Relaxed structures from a DFT study of the reaction O-H* + MgCp2 → O-Mg(C5H5)* + CpH (first ligand exchange) on hydroxylated anatase TiO2(001), with 4.7 terminal OH per nm²

They can include metastable forms and reference structures, such as a clean host or a free molecule. Learned potentials proposed many of the starting structures, and made any amorphous part.

A slab (C5H16MgO78Ti36), relaxed in r2SCAN+rVV10 with the first 63 atoms held:
136
Lattice="11.3252 0 0 0 11.3252 0 0 0 30" pbc="T T F"
H 8.209 0.358 6
H 1.219 0.565 6.51
H 5.074 3.08 6.616
O 7.602 0.597 6.709
H 11.316 2.146 6.725
O 0.296 0.587 6.818
O 3.492 0.589 6.821
H 3.692 1.567 6.768
H 7.426 2.144 6.76
O 11.254 3.138 6.787
O 4.137 3.077 6.883
O 7.269 3.125 6.881
O 0.017 5.879 7.621
O 3.733 5.895 7.627
O 7.56 5.909 7.598
O 11.28 9.149 7.622
O 3.805 9.166 7.598
O 7.571 9.197 7.658
Ti 11.31 4.165 8.206
Ti 3.755 10.856 8.22
Ti 7.536 10.867 8.233
Ti 3.772 4.221 8.28
Ti 7.527 4.213 8.252
Ti 11.322 10.812 8.269
Ti -0.001 7.499 8.414
Ti 3.772 7.538 8.405
Ti 7.549 7.511 8.417
O 5.666 11.151 8.643
O 1.909 3.917 8.657
O 9.411 4.004 8.693
O 9.453 11.131 8.65
O 5.644 4.198 8.778
O 5.663 7.532 8.775
O 9.434 7.519 8.785
O 1.884 7.566 8.78
O 1.871 10.9 8.752
O 3.765 3.738 10.233
O 7.541 3.722 10.218
O 11.323 3.737 10.187
O 7.551 11.246 10.197
O 11.315 11.25 10.237
O 3.781 11.277 10.204
O 3.774 7.502 10.328
O 7.546 7.479 10.333
O 11.324 7.494 10.337
Ti 1.874 3.714 10.639
Ti 9.431 3.734 10.633
Ti 5.655 11.305 10.639
Ti 9.438 11.298 10.65
Ti 5.659 3.75 10.664
Ti 1.887 7.501 10.727
Ti 5.658 7.518 10.728
Ti 9.437 7.509 10.728
Ti 1.89 11.271 10.658
O 1.876 1.839 11.058
O 5.665 1.846 11.059
O 9.434 1.844 11.06
O 1.883 5.615 11.093
O 5.657 5.631 11.125
O 9.435 5.617 11.103
O 1.894 9.389 11.119
O 5.66 9.404 11.093
O 9.427 9.398 11.096
O 1.896 11.279 12.623
O 5.66 11.298 12.635
O 9.434 11.296 12.634
O 1.887 3.725 12.675
O 5.676 3.737 12.69
O 9.406 3.73 12.682
O 1.872 7.509 12.684
O 5.665 7.518 12.691
O 9.44 7.509 12.691
Ti 1.879 9.403 13.04
Ti 5.667 9.423 13.027
Ti 9.449 9.413 13.03
Ti 1.872 1.826 13.084
Ti 5.658 1.86 13.105
Ti 9.451 1.851 13.119
Ti 1.871 5.587 13.085
Ti 5.661 5.608 13.121
Ti 9.426 5.587 13.114
O 3.775 9.416 13.427
O 7.555 9.409 13.417
O 0.002 9.457 13.438
O 7.54 1.819 13.549
O 3.784 1.854 13.52
O 11.321 1.881 13.517
O 11.309 5.644 13.522
O 3.768 5.652 13.522
O 7.542 5.648 13.586
O 1.905 1.384 14.958
O 1.869 5.853 15.026
O 1.895 9.398 14.998
O 5.672 9.379 14.971
O 9.434 9.379 14.978
O 5.652 1.647 15.086
O 9.428 1.593 15.067
O 5.62 5.77 15.115
O 9.462 5.76 15.11
Ti 3.779 9.38 15.336
Ti 7.556 9.356 15.33
Ti 0.001 9.42 15.374
Ti 3.759 1.344 15.485
Ti 0.021 1.382 15.543
Ti 7.546 1.373 15.506
Ti 3.759 6.058 15.482
Ti 11.319 6.074 15.496
Ti 7.543 6.01 15.564
O 3.797 7.729 16.107
O 7.548 7.726 16.124
O 11.321 7.734 16.116
O 3.848 11.009 16.145
O 7.549 11.031 16.105
O 11.294 10.982 16.226
O 0.296 2.479 16.806
O 3.406 2.374 16.94
O 3.376 4.984 16.935
O 7.555 2.404 17.045
O 0.218 4.996 17.006
O 7.533 4.985 16.993
H 7.512 3.995 17.09
H 10.869 4.299 17.083
Mg 1.82 3.656 17.443
H 3.977 4.807 17.687
H 7.949 2.03 17.84
H 3.68 2.147 17.881
C 3.203 1.934 19.732
C 1.961 2.607 19.713
C 2.221 4.003 19.723
H 3.338 0.862 19.769
H 0.987 2.139 19.762
H 5.29 2.71 19.8
C 4.227 2.909 19.762
C 3.631 4.18 19.751
H 4.145 5.128 19.844
H 1.482 4.786 19.852

A slab (C5H16MgO78Ti36), relaxed in r2SCAN+rVV10 with the first 63 atoms held:
136
Lattice="11.3252 0 0 0 11.3252 0 0 0 30" pbc="T T F"
H 8.209 0.358 6
H 1.219 0.565 6.51
H 5.074 3.08 6.616
O 7.602 0.597 6.709
H 11.316 2.146 6.725
O 0.296 0.587 6.818
O 3.492 0.589 6.821
H 3.692 1.567 6.768
H 7.426 2.144 6.76
O 11.254 3.138 6.787
O 4.137 3.077 6.883
O 7.269 3.125 6.881
O 0.017 5.879 7.621
O 3.733 5.895 7.627
O 7.56 5.909 7.598
O 11.28 9.149 7.622
O 3.805 9.166 7.598
O 7.571 9.197 7.658
Ti 11.31 4.165 8.206
Ti 3.755 10.856 8.22
Ti 7.536 10.867 8.233
Ti 3.772 4.221 8.28
Ti 7.527 4.213 8.252
Ti 11.322 10.812 8.269
Ti -0.001 7.499 8.414
Ti 3.772 7.538 8.405
Ti 7.549 7.511 8.417
O 5.666 11.151 8.643
O 1.909 3.917 8.657
O 9.411 4.004 8.693
O 9.453 11.131 8.65
O 5.644 4.198 8.778
O 5.663 7.532 8.775
O 9.434 7.519 8.785
O 1.884 7.566 8.78
O 1.871 10.9 8.752
O 3.765 3.738 10.233
O 7.541 3.722 10.218
O 11.323 3.737 10.187
O 7.551 11.246 10.197
O 11.315 11.25 10.237
O 3.781 11.277 10.204
O 3.774 7.502 10.328
O 7.546 7.479 10.333
O 11.324 7.494 10.337
Ti 1.874 3.714 10.639
Ti 9.431 3.734 10.633
Ti 5.655 11.305 10.639
Ti 9.438 11.298 10.65
Ti 5.659 3.75 10.664
Ti 1.887 7.501 10.727
Ti 5.658 7.518 10.728
Ti 9.437 7.509 10.728
Ti 1.89 11.271 10.658
O 1.876 1.839 11.058
O 5.665 1.846 11.059
O 9.434 1.844 11.06
O 1.883 5.615 11.093
O 5.657 5.631 11.125
O 9.435 5.617 11.103
O 1.894 9.389 11.119
O 5.66 9.404 11.093
O 9.427 9.398 11.096
O 5.654 11.298 12.629
O 9.433 11.285 12.621
O 1.892 3.718 12.67
O 5.633 3.727 12.692
O 9.441 3.724 12.685
O 1.901 7.5 12.696
O 5.666 7.518 12.696
O 9.422 7.516 12.669
O 1.884 11.291 12.65
Ti 1.894 9.404 13.037
Ti 5.674 9.421 13.031
Ti 9.429 9.412 13.028
Ti 1.872 1.843 13.112
Ti 5.644 1.857 13.099
Ti 9.432 1.852 13.073
Ti 1.894 5.584 13.107
Ti 5.681 5.608 13.14
Ti 9.41 5.606 13.099
O 0 9.395 13.423
O 3.78 9.428 13.423
O 7.553 9.395 13.432
O 7.533 1.799 13.496
O 11.314 1.818 13.517
O 0.012 5.626 13.516
O 7.545 5.57 13.55
O 3.76 1.814 13.562
O 3.771 5.637 13.569
O 9.416 1.567 14.998
O 9.461 6.037 14.989
O 5.662 9.449 14.978
O 9.445 9.426 14.986
O 1.895 9.451 14.981
O 1.844 1.692 15.087
O 5.68 1.678 15.074
O 1.877 5.79 15.108
O 5.655 5.851 15.115
Ti 0.002 9.426 15.334
Ti 3.783 9.459 15.335
Ti 7.553 9.394 15.37
Ti 7.538 1.382 15.46
Ti 11.295 1.414 15.512
Ti 3.756 1.467 15.543
Ti 3.776 6.097 15.522
Ti 11.321 6.125 15.453
Ti 7.579 6.085 15.589
O 0.072 7.791 16.117
O 3.775 7.775 16.09
O 0.022 11.072 16.129
O 3.77 11.084 16.135
O 7.544 11.062 16.135
O 7.527 7.824 16.214
O 3.771 2.518 16.949
O 7.75 2.524 16.909
O 10.967 5.021 16.879
O 7.865 5.05 16.904
O 10.907 2.426 16.981
H 7.076 3.217 17.006
H 3.728 3.505 17.072
O 3.75 5.092 17.084
Mg 9.361 3.788 17.467
H 0.254 4.836 17.618
H 4.252 5.422 17.838
H 11.245 2.282 17.918
C 0.2 4.043 19.711
C 10.204 4.523 19.715
H 1.096 4.65 19.74
H 9.902 5.562 19.739
H 1.012 1.97 19.848
C 10.129 2.233 19.804
C 0.155 2.627 19.768
C 9.328 3.399 19.755
H 9.762 1.218 19.86
H 8.255 3.435 19.896

A slab (C5H16MgO78Ti36), relaxed in r2SCAN+rVV10 with the first 63 atoms held:
136
Lattice="11.3252 0 0 0 11.3252 0 0 0 30" pbc="T T F"
H 8.209 0.358 6
H 1.219 0.565 6.51
H 5.074 3.08 6.616
O 7.602 0.597 6.709
H 11.316 2.146 6.725
O 0.296 0.587 6.818
O 3.492 0.589 6.821
H 3.692 1.567 6.768
H 7.426 2.144 6.76
O 11.254 3.138 6.788
O 4.137 3.077 6.883
O 7.269 3.125 6.881
O 0.017 5.879 7.621
O 3.733 5.895 7.627
O 7.56 5.909 7.598
O 11.28 9.149 7.622
O 3.805 9.166 7.598
O 7.571 9.197 7.658
Ti 11.31 4.165 8.206
Ti 3.755 10.856 8.22
Ti 7.536 10.867 8.233
Ti 3.772 4.221 8.28
Ti 7.527 4.213 8.252
Ti 11.322 10.812 8.269
Ti -0.001 7.499 8.414
Ti 3.772 7.538 8.405
Ti 7.549 7.511 8.417
O 9.453 11.131 8.65
O 5.666 11.151 8.643
O 1.91 3.917 8.657
O 9.411 4.004 8.693
O 5.644 4.198 8.778
O 5.663 7.532 8.775
O 9.434 7.519 8.785
O 1.884 7.566 8.78
O 1.871 10.9 8.752
O 3.765 3.738 10.233
O 7.541 3.722 10.218
O 11.323 3.737 10.187
O 7.551 11.246 10.197
O 11.315 11.25 10.237
O 3.781 11.277 10.204
O 3.774 7.502 10.328
O 7.546 7.479 10.333
O 11.324 7.494 10.337
Ti 1.874 3.714 10.639
Ti 9.431 3.734 10.633
Ti 5.655 11.305 10.639
Ti 9.438 11.298 10.65
Ti 5.659 3.75 10.664
Ti 1.887 7.501 10.727
Ti 5.658 7.518 10.728
Ti 9.437 7.51 10.728
Ti 1.89 11.271 10.658
O 1.876 1.839 11.058
O 5.665 1.846 11.06
O 9.434 1.844 11.06
O 1.883 5.615 11.093
O 5.657 5.632 11.125
O 9.435 5.617 11.103
O 1.894 9.389 11.119
O 5.66 9.404 11.093
O 9.427 9.398 11.096
O 1.884 11.276 12.616
O 5.635 11.311 12.645
O 9.415 11.286 12.614
O 1.888 3.721 12.672
O 5.665 3.742 12.691
O 9.414 3.727 12.682
O 1.88 7.499 12.7
O 5.672 7.537 12.668
O 9.454 7.502 12.7
Ti 1.874 9.395 13.045
Ti 5.652 9.435 13.032
Ti 9.435 9.404 13.034
Ti 1.83 1.817 13.078
Ti 9.426 1.837 13.089
Ti 5.633 1.88 13.105
Ti 1.91 5.572 13.112
Ti 5.687 5.636 13.103
Ti 9.457 5.577 13.133
O 3.766 9.439 13.441
O 7.541 9.425 13.427
O 11.318 9.46 13.438
O 7.498 1.828 13.534
O 3.752 1.865 13.548
O 11.292 1.879 13.477
O 3.796 5.644 13.519
O 0.022 5.622 13.584
O 7.584 5.628 13.568
O 1.846 1.323 14.943
O 9.391 1.425 14.981
O 5.677 6.069 14.992
O 1.88 9.398 14.998
O 5.653 9.375 14.983
O 9.425 9.375 14.978
O 5.62 1.769 15.142
O 1.949 5.733 15.097
O 9.467 5.705 15.157
Ti 7.542 9.39 15.346
Ti 11.314 9.365 15.371
Ti 3.766 9.452 15.357
Ti 11.283 1.281 15.484
Ti 7.512 1.398 15.475
Ti 3.685 1.468 15.478
Ti 3.815 6.118 15.484
Ti 7.561 6.068 15.538
Ti 0.036 5.979 15.559
O 0 7.649 16.101
O 3.737 7.786 16.123
O 3.805 11.108 16.128
O 7.482 11.05 16.11
O 7.599 7.76 16.153
O 11.281 10.901 16.242
O 0.015 2.392 16.742
O 3.146 2.729 16.727
O 7.875 2.541 16.884
H 3.706 3.554 16.867
O 4.224 5.013 16.91
O 7.218 5.022 16.944
H 7.434 4.046 16.99
O 0.362 5.03 17.145
H 8.802 2.547 17.171
H 5.169 5.024 17.161
Mg 1.363 3.3 17.833
H 0.161 5.49 17.972
H 3.819 3.43 19.623
C 2.746 3.39 19.739
H 2.329 1.198 19.771
C 1.96 2.212 19.816
C 1.882 4.502 19.865
H 2.187 5.539 19.868
C 0.61 2.6 19.991
C 0.561 4.012 20.026
H 11.092 1.932 20.087
H 10.997 4.608 20.186

A slab (C5H16MgO78Ti36), relaxed in r2SCAN+rVV10 with the first 63 atoms held:
136
Lattice="11.3252 0 0 0 11.3252 0 0 0 30" pbc="T T F"
H 8.209 0.358 6
H 1.219 0.565 6.51
H 5.074 3.08 6.616
O 7.602 0.597 6.709
H 11.316 2.146 6.725
O 0.296 0.587 6.818
O 3.492 0.589 6.821
H 3.692 1.567 6.768
H 7.426 2.144 6.76
O 11.254 3.138 6.787
O 4.137 3.077 6.883
O 7.269 3.125 6.881
O 0.017 5.879 7.621
O 3.733 5.895 7.627
O 7.56 5.909 7.598
O 11.28 9.149 7.622
O 3.805 9.166 7.598
O 7.571 9.197 7.658
Ti 11.31 4.165 8.206
Ti 3.755 10.856 8.22
Ti 7.536 10.867 8.233
Ti 3.772 4.221 8.28
Ti 7.527 4.213 8.252
Ti 11.322 10.812 8.269
Ti -0.001 7.499 8.414
Ti 3.772 7.538 8.405
Ti 7.549 7.511 8.417
O 5.666 11.151 8.643
O 1.909 3.917 8.657
O 9.411 4.004 8.693
O 9.453 11.131 8.65
O 5.644 4.198 8.778
O 5.663 7.532 8.775
O 9.434 7.519 8.785
O 1.884 7.566 8.78
O 1.871 10.9 8.752
O 3.765 3.738 10.233
O 7.541 3.722 10.218
O 11.323 3.737 10.187
O 7.551 11.246 10.197
O 11.315 11.25 10.237
O 3.781 11.277 10.204
O 3.774 7.502 10.328
O 7.546 7.479 10.333
O 11.324 7.494 10.337
Ti 1.874 3.714 10.639
Ti 9.431 3.734 10.633
Ti 5.655 11.305 10.639
Ti 9.438 11.298 10.65
Ti 5.659 3.75 10.664
Ti 1.887 7.501 10.727
Ti 5.658 7.518 10.728
Ti 9.437 7.509 10.728
Ti 1.89 11.271 10.658
O 1.876 1.839 11.058
O 5.665 1.846 11.059
O 9.434 1.844 11.06
O 1.883 5.615 11.093
O 5.657 5.631 11.125
O 9.435 5.617 11.103
O 1.894 9.389 11.119
O 5.66 9.404 11.093
O 9.427 9.398 11.096
O 5.663 11.299 12.629
O 9.421 11.279 12.597
O 1.887 3.732 12.673
O 5.623 3.735 12.687
O 9.454 3.729 12.678
O 1.879 7.51 12.678
O 5.677 7.524 12.696
O 9.417 7.512 12.693
O 1.885 11.291 12.658
Ti 1.882 9.417 13.044
Ti 5.674 9.417 13.042
Ti 9.422 9.402 13.04
Ti 5.663 1.838 13.123
Ti 9.417 1.821 13.076
Ti 1.886 1.859 13.11
Ti 1.878 5.608 13.097
Ti 5.636 5.584 13.093
Ti 9.458 5.57 13.101
O 3.78 9.445 13.436
O 11.312 9.439 13.442
O 11.319 1.848 13.508
O 7.549 1.93 13.509
O 7.535 5.633 13.525
O 11.322 5.63 13.54
O 3.776 5.659 13.533
O 7.549 9.494 13.468
O 3.756 1.843 13.55
O 9.445 1.286 14.928
O 5.661 1.546 15.032
O 1.894 5.918 15.034
O 1.885 9.314 14.989
O 5.671 9.337 15.001
O 9.426 9.357 15.005
O 1.846 1.651 15.081
O 5.65 5.727 15.119
O 9.427 5.766 15.075
Ti 3.773 9.392 15.348
Ti 7.536 6.006 15.443
Ti 11.319 9.374 15.362
Ti 7.549 9.451 15.407
Ti 3.774 1.402 15.528
Ti 11.294 1.354 15.45
Ti 7.574 1.466 15.509
Ti 0.009 6.047 15.535
Ti 3.765 6.061 15.509
O 3.807 7.723 16.134
O 0.043 11.006 16.146
O 3.748 11.011 16.13
O 7.569 7.664 16.194
O 11.279 7.729 16.163
O 7.529 11.005 16.216
O 7.864 2.712 16.608
O 10.84 2.549 16.771
O 3.833 2.429 16.944
H 9.868 2.626 16.894
H 3.806 3.419 17.036
H 11.311 4.044 16.993
O 0.159 5.029 16.982
O 3.516 4.988 16.99
H 7.726 4.217 17.128
O 7.64 5.226 17.135
H 2.617 5.024 17.354
Mg 7.97 6.948 18.072
H 9.597 9.523 18.442
C 9.041 8.789 19.009
H 6.996 9.671 19.07
C 7.667 8.869 19.344
H 10.588 7.256 19.506
C 9.565 7.597 19.576
C 7.336 7.728 20.123
C 8.514 6.946 20.274
H 6.371 7.512 20.558
H 8.597 6.027 20.836
